compound	case	functional	remark	shift in the top-electrode electron injection barrier, referenced to the stoichiometric interface [eV]
short-circuited Ru(0001)/Pca2_1-Hf₀.₅Zr₀.₅O₂(111)/Ru(0001) heterostructure	6 cation planes thick, ordered alloy, hcp Ru strained to fit the film, abrupt single-domain model, polarization counted from cubic fluorite, with Mg in place of all the outermost cations and 1 O removed for each outermost cation at its top interface, polarized away from the top interface	RPBE on r2SCAN+rVV10 geometries	not checked against measurements	1.02
short-circuited Mo(110)/Pca2_1-Hf₀.₅Zr₀.₅O₂(001)/Mo(110) heterostructure	8 cation planes thick, ordered alloy, bcc Mo strained to fit the film, abrupt single-domain model, polarization counted from cubic fluorite, with Mg in place of all the outermost cations and 1 O removed for each outermost cation at its top interface, polarized toward the top interface	r2SCAN+rVV10	not checked against measurements; the film became distorted at an interface	0.81
a shorted capacitor of polar (Pca21) ZrO2 (001) between W(110) electrodes	8 cation planes thick, bcc W strained to fit the film, abrupt single-domain model, polarization counted from cubic fluorite, with 1/2 F added for each outermost cation at its top interface, polarized toward the top interface	TASK on r2SCAN+rVV10 geometries	not checked against measurements	-0.21
FE Hf₀.₅Zr₀.₅O₂(111) (Pca2_1) between (111)-oriented platinum plates with no voltage across them	6 cation planes thick, ordered alloy, fcc Pt strained to fit the film, abrupt single-domain model, polarization counted from cubic fluorite, with 1 O added for each outermost cation at its top interface, polarized toward the top interface	PBEsol on r2SCAN+rVV10 geometries	not checked against measurements; an electrode reconstructed; an electrode reconstructed in the reference capacitor	0.83